When the complex formed by a F atom occupying an O lattice site and the O vacancy in tetragonal rutile tin dioxide is calculated with hybrid DFT (HSE06) (remark: shallow levels aren't counted), the highest stable charge is 3 e and the lowest stable charge is 1 e.